Calculated properties

BH2OC(CH3)(CHC(CH3)(O)) adsorbed on Ru(0001) was studied in rev-vdW-DF2, where its longest O-C bond length in the adsorbate equals 1.51 Å and its longest C-C bond length in the adsorbate equals 1.51 Å.

Cu(hfac)2 adsorbed on Al-terminated θ-CuAl2(001) precovered with 1.6 CH3CH(CH2)CH3 per nm² (1.83 nm² cell, hfac: hexafluoroacetylacetonate) was studied in rev-vdW-DF2 (remark: the surface itself rearranges; an adsorbed state may be short-lived; it may split as it lands; the layer has a lower arrangement that the search missed), where its longest O-C bond length in the adsorbate equals 1.49 Å, its longest C-C bond length in the adsorbate equals 1.52 Å and its longest C-F bond length in the adsorbate equals 1.40 Å.